First-principles data

* low-density a-InGaZnO4 (ρ = 4.75 g/cm³), O atom (bonded to 2 Ga and 1 Zn; 2.90 Å from the defect) at an O vacancy holding one H (charge -1; as H on metal; the missing O was bonded to 2 In, 1 Ga and 1 Zn; nearest metals Ga at 1.7 Å, Zn at 2.6 Å, In at 2.6 Å, In at 3.0 Å and Zn at 3.4 Å): r²SCAN (remark: not checked against measurements; a learned potential made the glass; it may ionize in a larger cell; metals trap two of the electrons, and in HSE06 such forms are almost never as stable as charge +1; includes a lasting rearrangement of the glass; without the cell's charged background, about 0.2 eV higher per unit of positive charge; with the core hole its sign may differ) initial-state O 1s binding-energy shift (relative to its element's mean in the defect-free film) 0.34 eV, initial-state O 1s binding-energy shift (relative to the same atom without the defect) -0.23 eV
* amorphous In-Zn mixed oxide with a molar In-to-Zn ratio of 1:5, In atom (bonded to 5 O; 3.38 Å from the defect) at interstitial H (charge -1; as a hydroxyl; nearest metals Zn at 2.4 Å, Zn at 2.4 Å, Zn at 2.6 Å, Zn at 2.8 Å and Zn at 2.9 Å): LAK on r2SCAN geometries (remark: such values missed their lab check, which had only other elements; a learned potential made the glass; it may ionize in a larger cell; metals trap two of the electrons, and in HSE06 such forms are almost never as stable as charge +1; includes a lasting rearrangement of the glass; the sign means little, as η is near 1) quadrupole coupling C_Q of ¹¹⁵In 246 MHz
* interstitial B at the coincidence interface of RuAl(110) with Ti-terminated TiN(111), one solute atom per 1.64 nm², matched at 13:21 surface cells, rotated by 11.3°, TiN strained by 1.7% and -1.2%: r²SCAN (remark: this method missed its lab check; an idealized interface, with no sites tried inside the TiN; the conductor would break within itself first) Rice-Wang change in the work of separation per solute atom (negative if embrittling) (solute on the TiN fracture surface) 0.94 eV, change in the work of separation per area (solute on the TiN fracture surface) 0.09 J/m²
* Mo (molybdenum) in Im-3m, kink in the [1-11]-oriented step on the (110) surface, unreconstructed, from the vicinal (13 11 -4) and (11 7 -2) surfaces with kinks 9.0 and 7.2 Å apart and terraces 9.2 and 8.6 Å wide, mean of its two sorts of kink: RPBE on rescaled PBEsol geometries (remark: the same calculation in r2SCAN+rVV10 missed its lab check) kink formation energy 265 meV, mean distance between thermal kinks (estimated at 25 °C for independent kinks) 4000 nm, mean distance between thermal kinks (estimated at 200 °C for independent kinks) 90 nm, mean distance between thermal kinks (estimated at 400 °C for independent kinks) 13 nm
* clean Ru(0001), reaction Hf(NMe2)4 → Hf(NMe2)3* + NMe2* (Hf(NMe2)4 = tetrakis(dimethylamido)hafnium) at a full inhibitor layer of thiophene (bound by thiophene → C4H4S*; 2.5 per nm²), 1.57 nm² cell: rev-vdW-DF2//r2SCAN+rVV10 (remark: not checked against measurements; from a constrained structure, not a true saddle) transition-state energy (relative to the separated reactants) 1.90 eV, activation barrier (from the adsorbed state) 2.70 eV, shift of the transition-state energy by the inhibitor (inhibited less uninhibited surface, each at its best site) 4.46 eV
* isolated O2 molecule on unsupported graphene with a V6 pore (one hexagon removed) lined by 6 N atoms in place of C: rev-vdW-DF2 on r2SCAN+rVV10 geometries (remark: r2SCAN+rVV10 missed its lab check on the few such cases measured) adsorption energy (in its physisorption well, negative if bound) -0.139 eV
* gas-phase reaction Rh(EtCp)(C2H4)2 → Rh(EtCp)(C2H4) + C2H4: PBE0-D3(BJ) Rh-C distance to the leaving ligand in the reactant 2.108 Å, total Wiberg-Mayer bond order to the leaving ligand 1.06, Bader charge on the leaving ligand in the reactant -0.15 e, electronic dissociation energy to unrelaxed fragments 257 kJ/mol
* a-InGaZnO (In:Ga:Zn = 4:2:3), O atom (neighbours Ga at 1.96 Å (which has 5 O), Ga at 2.10 Å (5 O), In at 2.22 Å (6 O)), defect-free, quenched sample 1, 1 eV broadening, energy scale calibrated to ZnO's measured peak: LAK with a full core hole on r2SCAN geometries (remark: such values missed their lab check; a learned potential made the glass) onset of the O K-edge absorption (where the cross-section reaches 0.25 Mb) 531.82 eV, centroid of the O K-edge absorption (over 528 to 548 eV) 538.45 eV, peak energy of the O K-edge absorption (1st of 2 peaks) 533.5 eV, peak energy of the O K-edge absorption (2nd of 2 peaks) 539.3 eV